Task: estimate the r²SCAN result for Ni4GaAlSn2 (Pmmm, #47).
Answer: Debye characteristic temperature from elastic data 317.0 K

Q: What does HSE03 give for La2PdTe (R-3m, #166)?
A: The Debye characteristic temperature from elastic data is 178.2 K.